Calculated properties

Formula	Space group	Case	Functional	Remark	Defect formation energy [eV]
Cs2GeSe4	P-1	neutral Se-on-Ge antisite, 28-atom cell, from the pure elements	hybrid DFT (HSE06)	doubtful: it includes the strain energy of another functional's geometry	2.3
Bi2LaO4I	#123	neutral I antisite on the Bi site (I_Bi), 32-atom supercell, referenced to the pure elements	vdW-DF	doubtful: it includes the strain energy of another functional's geometry	3.4
Bi2Pd2Sr	#2	neutral Sr antisite on the Bi site (Sr_Bi) (4-fold site), 30-atom supercell, referenced to the pure elements	BEEF-vdW	doubtful: it includes the strain energy of another functional's geometry	-0.2
Y6ScGaN8	R-3m	neutral H interstitial, 48-atom cell, from the pure elements	vdW-DF2	doubtful: it includes the strain energy of another functional's geometry	0.8